DFT results

| formula | symmetry | case | theory | remark | result |
|---|---|---|---|---|---|
| otherwise H-covered InN(0001)-(2×2) N-adatom surface | - | reaction SiH3* + H* → SiH4(g) (recombinative desorption) at an adatom and the nearest rest atom (N-SiH3 and In-H), periodic surface cell, 1.30 nm² | transition-state theory on rev-vdW-DF2//r2SCAN+rVV10 | r2SCAN+rVV10 missed its lab check on barriers; the products lie above the transition state; the reference surface relaxed to a lower form | log10 k (k in s⁻¹) at 400 °C -6.1; log10 k (k in s⁻¹) at 550 °C -2.6; log10 k (k in s⁻¹) at 700 °C -0.2 |
| tetragonal (P42/nmc) ZrO2 with Pr on 12.5% of the cation sites and compensating vacancies on 3.12% of the O sites | - | stress-free, one quasi-random Zr28Pr4O62 cell | r2SCAN+rVV10 | - | Z*(Pr), mean 4.19 e; Z*(Zr), mean 5.40 e; Z*(O), mean -2.71 e |
| amine-functionalized monoclinic HfO₂(001) (3.8 bridging NH₂ per nm², 3.8 bridging OH per nm²) | - | band of the bend of OH bonded to two Hf (mixed with the rock of CH3 bonded to Si; the lower in wavenumber of 2 such; one mode per cell) at the reacting site after the step N-H* + SiMe3(NMe2) → N-SiMe3* + HNMe2, supercell cross-section 1.1 nm² | r2SCAN+rVV10 | not checked against measurements; the product may have lower forms | integrated IR absorption intensity per cell, polarised along the surface normal 0.3 km/mol |
| B- and P-doped silica glass with B:P:Si = 3:2:14 (simulated as Si₂₈B₆P₄O₇₅) | - | reaction Si-O + HBr → Si-Br + H-O of one molecule with one Si-O bond, scission of a representative 1.62 Å bond, with 4 O around the attacked silicon and 2 Si subtending 142° at the leaving oxygen | transition-state theory on r2SCAN+rVV10 | not checked against measurements; the glass is a bond-switching model; rough, as the saddle's unstable mode wasn't resolved; the attacked bond doesn't fully break; no tunnelling or back reaction | decadic logarithm of the kinetic prefactor in s⁻¹ with the zero-point vibrational term at 900 °C 11.9 |
| IM3 in the hydrolysis of the Si-N bond of SiF₃-NHSiF₃ (Si₃N₄ cluster model) by water with H₃PO₄ as helper, in aqueous solution | - | 3 further explicit waters, etchant at 1 mol/L, associative path; at this point: adduct | ωB97M-V/SMD//B3LYP-D4 | - | Si-N WBO (bond to leaving group) 0.41; IAO-derived charge of the silicon center 1.95 e; IAO partial charge of the leaving nitrogen atom -0.98 e |
| zinc-blende ZnS | F-43m | S-site vacancy next to interstitial H, charge +1, C2v symmetry, atom: the defect's H, with 2 Zn as neighbours | DFT (r2SCAN) | - | highest single-atom vibrational wavenumber with all other atoms frozen 1150 cm⁻¹; second-highest vibrational wavenumber from the single-atom partial Hessian (all other atoms frozen) 789 cm⁻¹; Einstein wavenumber along the softest principal axis (all other atoms fixed) 621 cm⁻¹ |
| rutile TiO2 with 1 La for Ti and 1 interstitial Li in 16 formula units | - | lowest arrangement found, stress-free, space group P1, the ideal rutile cell's axes a ≤ b | r2SCAN+rVV10 | this method missed its lab check; the rutile cell is partly reconstructed; the rutile cell can't hold a distortion that may lower it; undoped rutile TiO2 comes out much too soft | soft-mode wavenumber along a 53 cm⁻¹; soft TO mode frequency for E ∥ b 157 cm⁻¹; frequency of the c-polarised soft phonon 53 cm⁻¹; a-axis soft-mode contribution normalized to the a-axis ionic dielectric constant 0.28; relative contribution of the soft mode to the lattice dielectric constant along b 0.13; fraction of the c-axis ionic permittivity due to the soft mode 0.17 |
| rock-salt magnesium oxide | - | substitutional Ga impurity at the Mg site next to a substitutional Sc impurity at the Mg site, charge +1, spin 1/2, about C2v symmetry, nucleus: O with 4 Mg at 2.02 to 2.14 Å and 1 Sc at 2.10 Å, 2.36 Å from the atom with the most spin, mean of 2 alike | hybrid DFT (HSE06) | this charge is never the stable one | oxygen-17 hyperfine interaction tensor eigenvalue closest to zero -112 MHz; ¹⁷O A-tensor eigenvalue of intermediate magnitude -112 MHz; principal component of A(¹⁷O) with the largest absolute value -152 MHz; core contribution to the ¹⁷O Fermi contact term 8.94 MHz |
| gas-phase dissociation MnCp(CO)(OH2) → Mn(CO)(OH2) + Cp | - | - | PBE0-D3(BJ)//ωB97X-D3(BJ) | not checked against measurements; a ground state's spin is unsure | bond dissociation energy (BDE) at 0 K 3.46 eV |
| reaction Cu(iPr-amd)* → Cu* + iPr-amd* on Al-terminated θ-CuAl2(001) precovered with 5.5 C2H5 per nm² | - | 1.83 nm² cell, iPr-amd: N,N'-diisopropylacetamidinate | rev-vdW-DF2 | this method missed its lab check on clean surfaces' barriers; the surface itself rearranges; the layer rearranges into a higher form than its reference, and a lower one may exist; an adsorbed state may be short-lived | E_a from the adsorbed reactant 1.19 eV |
| reaction Al(CH3CH(CH2)CH3)3* → Al(CH3CH(CH2)CH3)2* + CH3CH(CH2)CH3* on Al/Cu-terminated η2-CuAl(001) (axes b < c < a) | - | - | rev-vdW-DF2 | this method missed its lab check | apparent activation barrier, referenced to the gas-phase reactant -1.36 eV |
| O-covered Mo(110) (0.50 ML, threefold sites, 2×1) | - | Hf atom (in C13H17HfO; bonded to O and 10 C, and to O of the surface) of reacted Hf(MeCp)2Me(OMe) (split into C13H17HfO (on Mo and O) and CH3 (on Mo)), coverage = 0.55/nm2 | r2SCAN ΔSCF on r2SCAN+rVV10 geometries | not checked against measurements; other products may be lower; less sure for a transition metal in a compound | core-level Hf 4f7/2 binding-energy shift (relative to Hf bonded to O and 11 C in gaseous Hf(MeCp)2Me(OMe), after adding the adsorbate-free surface's work function) 0.48 eV; initial-state part of the Hf 4f7/2 shift (relative to Hf bonded to O and 11 C in gaseous Hf(MeCp)2Me(OMe), after adding the adsorbate-free surface's work function) 2.69 eV; final-state (screening) part of the Hf 4f7/2 shift (relative to Hf bonded to O and 11 C in gaseous Hf(MeCp)2Me(OMe), after adding the adsorbate-free surface's work function) -2.21 eV |
| otherwise bare β2(2×4)-reconstructed GaAs(001) surface | - | reaction PH3(g) + CH3* → PH2* + CH4(g) (exchange with a surface group; the molecule's H atom bonds to the surface group's C atom, and the rest of the molecule stays on the surface) at a surface Ga atom at the trench's edge, As-H at a neighbouring site, 2.55 nm² periodic surface cell | transition-state theory on RPBE//r2SCAN+rVV10 | not checked against measurements | log₁₀ of the rate of crossing the barrier from the gas, per free site, in s⁻¹, at p = 1 Torr and T = 400 °C -7.5; log₁₀ of the rate of crossing the barrier from the gas, per free site, in s⁻¹, at p = 1 Torr and T = 550 °C -5.7; log₁₀ of the rate of crossing the barrier from the gas, per free site, in s⁻¹, at p = 1 Torr and T = 700 °C -4.5 |
| amorphous Ga-Zn oxide (Ga:Zn = 1:2) | - | Zn atom (with a share of the trapped electrons; neighbours O at 1.93, 2.03 and 2.07 Å; nearest metal Zn at 2.40 Å; 1.83 Å from the defect) at an O vacancy (charge 0; the missing O was bonded to 1 Ga and 3 Zn; nearest metals Zn at 1.7 Å, Zn at 1.8 Å, Zn at 1.9 Å, Ga at 3.0 Å and Zn at 3.2 Å) | HSE06 ΔSCF on r2SCAN geometries | not checked against measurements; a learned potential made the glass; includes a lasting rearrangement of the glass | zinc 2p core-level binding energy minus its mean value in the film without defects -0.22 eV |
| Si₂Cl₆ adsorbed on the Si-terminated (10-12) face of NbSi₂ after preadsorption of 6.5 CH₃ species per nm² | - | cell cross-section 1.53 nm^2 | rev-vdW-DF2 | this method missed its lab check on clean surfaces; the surface itself rearranges; may include a further rebuilding of the surface | E_ads (negative if bound) -0.49 eV; change in adsorption energy relative to the clean surface (positive = weaker binding) 0.03 eV |
| bare Ru(0001) | - | band of the in-plane vibration of H bonded to three Ru (the lower in wavenumber of 2 such; 3 modes per cell) at the reacting site after the step SiH3* → SiH2* + H* (earlier: SiH4 dissociates at its bond to H), 1.0 nm² cell | DFT-PBEsol | such values missed their lab check in r2SCAN+rVV10; other bonds also changed, which the equation doesn't show; the product may have lower forms | intensity-weighted average harmonic wavenumber 706 cm⁻¹ |